| Formula | Symmetry | Functional | Result | experiment |
|---|---|---|---|---|
| Ba8Ge7SiO24 | P1 | HSE06 | calculated band gap with SOC 5.45 eV; density 4.91 g cm⁻³; energy relative to the most stable decomposition products 26 meV per atom | - |
| HgTi8Sn15O32 | Cm | r²SCANh | calculated band gap with SOC 1.70 eV; density 5.65 g cm⁻³; energy relative to the most stable decomposition products 70 meV per atom | - |
| Ba24Pt3Ti20O69(CO3) | P3m1 | HSE06 | calculated band gap with SOC 3.43 eV | - |
| InB31N32 | Imm2 | HSE06+D3 | calculated band gap with SOC 5.50 eV; density 2.58 g cm⁻³; energy relative to the most stable decomposition products 130 meV per atom | - |
| La12Bi3PaO28 | C2/m | r²SCANh | calculated band gap with SOC 2.99 eV; density 7.01 g cm⁻³; energy relative to the most stable decomposition products 2 meV per atom | - |
| BaMg17Zn18Se18S18 | P3m1 | r²SCANh | calculated band gap with SOC 3.00 eV; density 3.71 g cm⁻³; energy relative to the most stable decomposition products 45 meV per atom | - |
| Ca8Ti7GeO24 | I4/m | HSE06 | calculated band gap with SOC 3.97 eV; density 4.19 g cm⁻³; energy relative to the most stable decomposition products 24 meV per atom | - |
| Cs10AsPS8Cl4 | Imm2 | HSEsol | calculated band gap with SOC 3.32 eV; density 3.31 g cm⁻³; energy relative to the most stable decomposition products 56 meV per atom | - |
| Mg12CdZn23O36 | Cm | r²SCANh | calculated band gap with SOC 2.81 eV; density 4.84 g cm⁻³; energy relative to the most stable decomposition products 55 meV per atom | - |
| Bi16HfZr7O40 | Cm | r²SCANh | calculated band gap with SOC 2.10 eV; density 9.38 g cm⁻³; energy relative to the most stable decomposition products 63 meV per atom | - |
| Mg8Hg7Zn16SnS32 | P-42m | r²SCANh | calculated band gap with SOC 1.39 eV; density 4.48 g cm⁻³; energy relative to the most stable decomposition products 51 meV per atom | - |
| Sr24Hf5TiO36 | P-3 | HSE06 | calculated band gap with SOC 4.82 eV | - |
| Hg7CdZn24Se32 | Cm | HSEsol | calculated band gap with SOC 1.55 eV; density 6.15 g cm⁻³; energy relative to the most stable decomposition products 8 meV per atom | - |
| PbCd12Zn3S16 | I-43m | r²SCANh | calculated band gap with SOC 1.98 eV; density 4.78 g cm⁻³; energy relative to the most stable decomposition products 34 meV per atom | - |
| MgZn15Ge16As8P24 | P1 | r²SCANh | calculated band gap with SOC 1.84 eV; density 4.42 g cm⁻³; energy relative to the most stable decomposition products 7 meV per atom | - |
| HgSn7(SCN)8F8 | Cm | HSE06+D3 | calculated band gap with SOC 2.55 eV; density 3.61 g cm⁻³; energy relative to the most stable decomposition products 322 meV per atom | - |
| SiSe15O32 | Cm | HSE06+D3 | calculated band gap with SOC 4.38 eV; density 4.26 g cm⁻³; energy relative to the most stable decomposition products 51 meV per atom | - |
| In24Al8AsP31 | R3m | r²SCANh | calculated band gap with SOC 2.14 eV; density 4.29 g cm⁻³; energy relative to the most stable decomposition products 12 meV per atom | - |
| Pb15CdO16 | Cm | HSE06+D3 | calculated band gap with SOC 2.80 eV; density 9.81 g cm⁻³; energy relative to the most stable decomposition products 42 meV per atom | - |
| In24TaV7O56 | Fmm2 | HSE06 | calculated band gap with SOC 2.86 eV | - |
| Ca7ZnHf12O32 | Cm | HSE06 | calculated band gap with SOC 5.61 eV | - |
| Y12Si5S28 | P1 | HSE06 | calculated band gap with SOC 2.65 eV | Y6Si2.5S14 (alloy, hexagonal, P63): band gap 2.4 eV |
| Ga8P8Se31S | P1 | HSE06 | calculated band gap with SOC 2.19 eV | - |
| CuGa2AsSe2 | Cm | HSE06+D3 | calculated band gap with SOC 1.26 eV; density 5.59 g cm⁻³; energy relative to the most stable decomposition products 32 meV per atom | - |
| La15InMo8O48 | Cm | HSE06 | calculated band gap with SOC 5.01 eV; density 5.36 g cm⁻³; energy relative to the most stable decomposition products 77 meV per atom | - |
| BaMg3Cd12Te16 | I-43m | HSEsol | calculated band gap with SOC 1.54 eV; density 5.35 g cm⁻³; energy relative to the most stable decomposition products 43 meV per atom | - |
| GaSn16(BF4)7F28 | Cm | HSE06 | calculated band gap with SOC 4.93 eV | - |
| Li16Ta15PO48 | Cm | r²SCANh | calculated band gap with SOC 3.59 eV; density 7.38 g cm⁻³; energy relative to the most stable decomposition products 156 meV per atom | - |
| Cu16Zn7SnSi8S32 | Cm | r²SCANh | calculated band gap with SOC 2.41 eV; density 4.04 g cm⁻³; energy relative to the most stable decomposition products 18 meV per atom | - |
| Ag4Cu4Al8Te15S | P1 | HSEsol | calculated band gap with SOC 1.86 eV; density 5.35 g cm⁻³; energy relative to the most stable decomposition products 18 meV per atom | - |
| TlAg17In9Al9O36 | P3m1 | r²SCANh | calculated band gap with SOC 1.68 eV; density 6.99 g cm⁻³; energy relative to the most stable decomposition products 114 meV per atom | - |
| Ag8GaAl7O16 | P-3m1 | HSE06 | calculated band gap with SOC 2.76 eV; density 6.41 g cm⁻³; energy relative to the most stable decomposition products 3 meV per atom | - |